{"formula": "BiSb3Te3", "sg": "R-3m", "xc": "r2SCAN+rVV10", "volume [Å³ per atom]": 32.9}
{"formula": "Ga2MoO6", "sg": "#136", "xc": "r2SCAN+U", "shear modulus [GPa]": 105, "Young's modulus [GPa]": 272}
{"formula": "GdZr7O15F", "sg": "#1", "xc": "hybrid DFT (HSE06)", "computed band gap [eV]": 5.41}
{"formula": "Ba3In2N4", "sg": "C2/c", "case": "interstitial Ag", "xc": "DFT (r2SCAN)", "remark": "may include the filling of a band", "binding energy of one added Ag atom [eV]": -2.95}
{"formula": "chalcopyrite cadmium tin diarsenide", "measured": "formation enthalpy = -60.7 kJ/mol", "xc": "r2SCAN+rVV10", "formation energy [eV per atom]": -0.18}
{"formula": "Cu11ZnGa4(001) surface", "sg": "#25", "xc": "RPBE", "remark": "relaxed again to a volume 8% larger than its try's", "adsorption energy of H by RPBE [eV]": -0.05, "adsorption energy of CH3 by RPBE [eV]": 0.90, "adsorption energy of H less that of CH3 by RPBE [eV]": -0.95}
{"formula": "Hf10Pt3B17", "sg": "Amm2", "xc": "DFT (r2SCAN)", "density [g/cm³]": 12.88, "energy above competing phases [meV/atom]": 31, "cohesive energy [eV/atom]": 7.25, "states at Fermi level [per eV per atom]": 0.18}
{"formula": "La2Rh4Pb3(021) surface", "sg": "#64", "xc": "r2SCAN+rVV10", "surface energy [J/m²]": 1.23}
{"formula": "Pd3PbSn5", "sg": "#129", "xc": "DFT (r2SCAN)", "volume [Å³ per atom]": 23.3}
{"formula": "cubic perovskite strontium titanium trioxide", "xc": "hybrid DFT (HSE06)", "net magnetic moment [μB per atom]": 0.00}
{"formula": "K5Bi4InSe2S8", "sg": "#166", "xc": "r2SCAN+rVV10", "volume [Å³ per atom]": 26.8}
{"formula": "La3Cu5", "sg": "#63", "xc": "DFT (r2SCAN)", "formation energy [eV per atom]": -0.18}